Computed values

Intact adsorbed aniline on silylated SiO2 (α-cristobalite, (101) face) with 2.4 –OSi(CH₃)₃ and 2.4 residual OH per nm² (areal coverage of 0.61 per square nanometer) was studied in r²SCAN on r²SCAN+rVV10 geometries (remark: one of several forms of this termination), where its adsorption-induced vacuum level shift ΔE_vac (relative to the surface without adsorbate) equals -0.04 eV.
the anatase polymorph of TiO2 doped substitutionally with 1 La (for Ti) and interstitially with 1 H per 16 formula units (lowest in energy of the configurations tested, no applied stress, space group Pm) was studied in PBEsol (remark: not checked against measurements), where its wavenumber of the lowest-lying optic mode at the Brillouin-zone centre (49-atom cell, no LO–TO splitting) equals 54 cm⁻¹ and its frequency of the highest zone-center optical mode (49 atoms per cell, no LO/TO splitting) equals 3443 cm⁻¹.